We ran r2SCAN on CaPdCu₄ [P6̄m2] and found that its theoretical density is 7.24 g/cm³, its E_hull (compound itself excluded from the hull) is 0 meV atom⁻¹, its cohesive energy per atom is 3.87 eV/atom and its N(E_F) is 0.30 per eV per atom.

We ran r2SCAN on cubic Ti₂C and found that its theoretical density is 4.46 g/cm³, its E_hull (compound itself excluded from the hull) is 5 meV atom⁻¹, its cohesive energy per atom is 6.40 eV/atom and its N(E_F) is 0.38 per eV per atom.

As measured, CaZn2As2 (P-3m1) has a density of 5.06 g/cm³ (CaAl2Si2 type, X-ray density, X-ray diffraction). When CaZn2As2 [P-3m1] is calculated with r2SCAN, the theoretical density is 5.12 g/cm³, the E_hull (compound itself excluded from the hull) is -95 meV atom⁻¹ and the cohesive energy per atom is 2.96 eV/atom.

We ran r2SCAN on ScHf₃ [P6₃/mmc] and found that its theoretical density is 10.69 g/cm³, its E_hull (compound itself excluded from the hull) is 13 meV atom⁻¹, its cohesive energy per atom is 5.82 eV/atom and its N(E_F) is 0.62 per eV per atom.

We ran r2SCAN on TiNb2C2 [R-3m] and found that its theoretical density is 6.83 g/cm³, its E_hull (compound itself excluded from the hull) is -14 meV atom⁻¹, its cohesive energy per atom is 7.32 eV/atom and its N(E_F) is 0.23 per eV per atom.

When AlSiCN [P3m1] is calculated with r2SCAN, the theoretical density is 3.24 g/cm³, the E_hull (compound itself excluded from the hull) is 38 meV atom⁻¹ and the cohesive energy per atom is 6.09 eV/atom.

When Ca3GaAs3 (Pnma) is measured, the density is 4.02 g/cm³ (orthorhombic, calculated from X-ray cell). We ran r2SCAN on Ca₃GaAs₃ [Pnma] and found that its theoretical density is 4.01 g/cm³, its E_hull (compound itself excluded from the hull) is -22 meV atom⁻¹ and its cohesive energy per atom is 3.73 eV/atom.

Measurements on SrBi2Nb2O9 (Cmc21) find a density of 7.275 g/cm³ (from XRD lattice parameters). We ran r2SCAN on SrBi₂Nb₂O₉ [Cmc2₁] and found that its theoretical density is 7.13 g/cm³, its E_hull (compound itself excluded from the hull) is -18 meV atom⁻¹ and its cohesive energy per atom is 5.69 eV/atom.

We ran r2SCAN on ZrAs [Fm3̄m] and found that its theoretical density is 6.78 g/cm³, its E_hull (compound itself excluded from the hull) is 65 meV atom⁻¹, its cohesive energy per atom is 5.55 eV/atom and its N(E_F) is 0.50 per eV per atom.

When Mg₂TeSe [R3m] is calculated with r2SCAN+rVV10, the theoretical density is 3.58 g/cm³, the E_hull (compound itself excluded from the hull) is 38 meV atom⁻¹ and the cohesive energy per atom is 3.42 eV/atom.

In the lab, Sc5Si3 (P63/mcm) shows a density of 3.3 g/cm³ (Mn5Si3 type). When Sc₅Si₃ [P6₃/mcm] is calculated with r2SCAN, the theoretical density is 3.26 g/cm³, the E_hull (compound itself excluded from the hull) is -90 meV atom⁻¹, the cohesive energy per atom is 5.08 eV/atom and the N(E_F) is 0.60 per eV per atom.

When NaPd₄Cd₈ [I4/mmm] is calculated with r2SCAN, the theoretical density is 8.73 g/cm³, the E_hull (compound itself excluded from the hull) is -9 meV atom⁻¹, the cohesive energy per atom is 2.34 eV/atom and the N(E_F) is 0.33 per eV per atom.

We ran r2SCAN+rVV10 on Nb₆FePt [Pm3̄] and found that its theoretical density is 9.95 g/cm³, its E_hull (compound itself excluded from the hull) is 22 meV atom⁻¹, its cohesive energy per atom is 6.69 eV/atom and its N(E_F) is 0.70 per eV per atom.

As measured, Mg2SiO4 (Pnma) has a density of 3.2 g/cm³ (theoretical density). When forsterite (Mg2SiO4) [Pnma] is calculated with r2SCAN, the theoretical density is 3.23 g/cm³, the E_hull (compound itself excluded from the hull) is -28 meV atom⁻¹ and the cohesive energy per atom is 5.86 eV/atom.

When Cu₂AlBSe₄ [I4̄] is calculated with r2SCAN, the theoretical density is 5.20 g/cm³, the E_hull (compound itself excluded from the hull) is 35 meV atom⁻¹ and the cohesive energy per atom is 3.92 eV/atom.

When Hf4AgZn [P4/mmm] is calculated with r2SCAN, the theoretical density is 12.28 g/cm³, the E_hull (compound itself excluded from the hull) is -1 meV atom⁻¹, the cohesive energy per atom is 5.12 eV/atom and the N(E_F) is 0.51 per eV per atom.